Computed values

PBEsol predicts that monoclinic ordered In₀.₂₅Al₀.₇₅Sb₀.₂₅As₀.₇₅ in Pm has a minimum optical phonon frequency ω_min at the Γ point (imaginary modes negative) of 45.32 cm-1.
PET-OMAD-S (machine-learned potential) predicts that cubic Au₃TaTe₄ in P4̄3m has a bulk modulus B_0 of 25 GPa.
PBEsol gives tetragonal HfGaAl₂ in I4/mmm a Θ_D (elastic) of 432.8 K.
r2SCAN predicts that SrGa2Po4 in I422 has an ω_max(Γ) of the simulation cell of 204.0 cm-1.
TM gives AgAuAl2S4 in I-4 a ΔH_f of -0.64 eV/atom.
HSE06 predicts that tetragonal MgLi₂SnTe₄ in I4̄ (at 1 GPa) has an average volume per atom of 31.7 Å^3/atom.
HSE06+D3(BJ) gives trigonal HfSn₂S₅Se in P3m1 (on the lattice of HfTi2S5Se) a calculated E_g^dir of 1.419 eV.
MACE-MPA-0 (machine-learned potential) gives monoclinic Ca₂O₂Cl₃ in C2/m (remark: doubtful: it relaxed to a cell whose proportions differ from the given one's by over 8%; without LO-TO splitting) a highest optical phonon frequency at Γ of 1083 cm-1.
PBEsol+SOC gives tetragonal TiCoNiGa in I4̄m2 (at 4 GPa) a calculated E_g of 0.00 eV.
r2SCAN gives trigonal YScAlN₃ in P3m1 (+2.4% uniaxial strain along [1-100]) a lattice parameter along the a axis of 3.244 Å, a c of 7.742 Å, a density ρ of 4.858 g/cc, a mean NN distance of 2.204 Å, a shortest N nearest-neighbour distance of 2.124 Å and a longest center-to-vertex distance in the N coordination polyhedron of 2.381 Å.
MACE-MPA-0 (machine-learned potential) predicts that tetragonal Zn₂SiO₄ in I4̄2m has a Hill shear modulus of 36.92 GPa, a VRH Young's modulus of 98.60 GPa, an elastic stiffness c11 of 135.4 GPa, an elastic stiffness c12 of 78.35 GPa, an elastic stiffness c13 of 86.65 GPa and an elastic stiffness c33 of 123.7 GPa.
PBEsol gives MgLaAg2 in R-3m a minimum optical phonon frequency ω_min at the Γ point (imaginary modes negative) of 86.77 cm-1.
HSE06 predicts that orthorhombic Cd₄SnSe₅ in Imm2 has an average volume per atom of 30.7 Å^3/atom.
PET-OMat-S (machine-learned potential) predicts that cubic In₃TaS₄ in I4̄3m has a ΔH_f of -0.57 eV/atom.
PBEsol predicts that orthorhombic Ca₂SnS₃ in Immm has a total (electronic + ionic) dielectric constant of 56.1.
MS-B86bl gives cubic ScLaCuGa in F4̄3m an average volume per atom of 22.2 Å^3/atom.